the barium platinum silicide BaPt5Si [P4/mmm] was studied in GGA-PBEsol, where its theoretical band gap equals 0.00 eV.

CaDy2Ta2WN6 [Cmcm] was studied in HSE06 (remark: 4f levels left out), where its theoretical band gap equals 0.59 eV.